{"formula": "AsSeBr", "sg": "P21/m", "xc": "vdW-DF3-opt2", "E_form [eV per atom]": -0.4}
{"formula": "LaSc3GaN5 (lanthanum scandium gallium nitride)", "sg": "R3m", "xc": "r2SCAN", "E_form [eV per atom]": -1.5}
{"formula": "InAlO3 (indium aluminum oxide)", "sg": "R3m", "xc": "r2SCAN+rVV10", "E_form [eV per atom]": -2.6}
{"formula": "Fe-Co-Pt compound FeCo2Pt", "sg": "P4/mmm", "xc": "SevenNet-l3i5 (machine-learned potential)", "E_form [eV per atom]": -0.1}